Calculated properties

a-InGaZnO4 (cooling rate 3 K/ps), O atom (bonded to 3 In and 1 Zn; 3.29 Å from the defect) at an O vacancy holding two H (charge +2; as one H on metal and a hydroxyl; the missing O was bonded to 3 Ga; nearest metals Ga at 1.6 Å, Ga at 2.1 Å, Ga at 2.7 Å, Ga at 2.9 Å and In at 3.4 Å) by r2SCAN meta-GGA (remark: not checked against measurements; a learned potential made the glass; includes a lasting rearrangement of the glass; without the cell's charged background, about 0.2 eV higher per unit of positive charge; with the core hole its sign may differ) => initial-state O 1s binding-energy shift (relative to its element's mean in the defect-free film) -0.02 eV, initial-state O 1s binding-energy shift (relative to the same atom without the defect) 0.14 eV